DFT results

DD-PBE0 on HSE06 geometries run on h-boron nitride, Si_B-V_N pair, at the measured lattice, charge -1, spin 1/2, about C2 symmetry, nucleus: B with 2 N at 1.43 to 1.48 Å and 1 Si at 1.96 Å, 1.96 Å from the atom with the most spin, mean of 2 alike finished: isotropic ¹¹B hyperfine coupling a = 26.4 MHz, axial ¹¹B hyperfine coupling b (A∥ = a + 2b) = 12.1 MHz, quadrupole coupling eQVzz/h of ¹¹B = 3.77 MHz, net spin on the atom (in its Voronoi cell) = 0.157 electrons